DFT results

SrAlBr6 (strontium aluminum bromide) [Fm-3m, No. 225] was studied in HSE06 hybrid DFT, where its average DOS within approximately ±0.2 eV of the Fermi level equals 1.010 states/eV per atom.
Within TM, ZrMoSi (zirconium molybdenum silicide) [I4/mmm, No. 139] is found to have an average DOS within approximately ±0.2 eV of the Fermi level of 0.529 states/eV per atom.
Ru2LuGeSi [I4mm, No. 107] was studied in vdW-DF-cx, where its average DOS within approximately ±0.2 eV of the Fermi level equals 0.530 states/eV per atom.
intermetallic TiPt3Al5 [Imm2, No. 44] (+2% uniaxial strain along [100]) was studied in OFR2, where its average DOS within approximately ±0.2 eV of the Fermi level equals 0.568 states/eV per atom.
Ca2CrO4 (calcium chromium oxide) [I4/mmm, No. 139] was studied in WC, where its average DOS within approximately ±0.2 eV of the Fermi level equals 0.345 states/eV per atom, its degree of spin polarisation around EF equals 89.54 % and its largest local spin magnetic moment μ_spin equals 1.671 μ_B.
Within r2SCAN meta-GGA, intermetallic PtNi4Zn [Cmmm, No. 65] (no spin) is found to have an average DOS within approximately ±0.2 eV of the Fermi level of 1.512 states/eV per atom.
ZnTe [P63/mmc] was studied in r2SCAN+SOC, where its average DOS within approximately ±0.2 eV of the Fermi level equals 0.248 states/eV per atom.
Within WC, CuCaPH [P6_3mc, No. 186] is found to have an average DOS within approximately ±0.2 eV of the Fermi level of 0.416 states/eV per atom.
Within r2SCAN+D3(BJ), CuGaTe2 (copper gallium telluride) [Pm, No. 6] (-0.8% biaxial strain in the (001) plane) is found to have an average DOS within approximately ±0.2 eV of the Fermi level of 0.027 states/eV per atom, a strain energy of 0.890 meV atom⁻¹ and a mean biaxial stress (tension positive) of -0.650 GPa.
CsCl-type UAs was studied in DFT (PBEsol), where its average DOS within approximately ±0.2 eV of the Fermi level equals 2.359 states/eV per atom, its average Fermi velocity equals 1.355 10⁵ m/s, its degree of spin polarisation around EF equals 81.03 %, its GH equals 31.57 GPa, its Hill-averaged Young's modulus equals 86.49 GPa and its C11 equals 179.7 GPa.
Ba2HfTaO6 (barium hafnium tantalum oxide) [P4/mmm, No. 123] was studied in LDA (VWN), where its average DOS within approximately ±0.2 eV of the Fermi level equals 0.224 states/eV per atom.
Within r2SCAN meta-GGA, intermetallic VRu8 [I4/mmm, No. 139] (on the lattice of VNi8) is found to have an average DOS within approximately ±0.2 eV of the Fermi level of 0.795 states/eV per atom.